DFT results

r2SCAN-D4/SMD//B3LYP-D4 predicts that the aqueous cleavage of the Si-N bond of Si(NHSiH3)F2-NHSiH3 (a cluster model of silicon nitride) by two HF (3 further explicit waters, etchant at 1 mol/L, its parts already together, associative path) (remark: this method missed its lab check) has a TS5 Gibbs energy minus the sum of the isolated reactant Gibbs energies (2 H transfers, T = 25 °C) of -49.5 kJ/mol, a relative Gibbs energy of intermediate 5 (adduct, 25 °C, separated reactants = 0) of -64.4 kJ/mol, a free-energy change at 25 °C on going from the separated reactants to the sixth transition state (cleavage of the Si-N bond) of -21.7 kJ/mol and a G(product complex) − G(separated reactants) at 25 °C of -89.1 kJ/mol.